Calculated properties

Compound; Space group; System; Theory; Film's refractive index n at 203 nm; Film's extinction coefficient k at 203 nm
rhombohedral Cs₄Dy₃BiS₈; R3̄m; gap: own, wavelength: 203, period: 106, width: 32, height: 158; r2SCAN with the gap of VASP's r2SCAN, with independent particles; 2.18; 1.18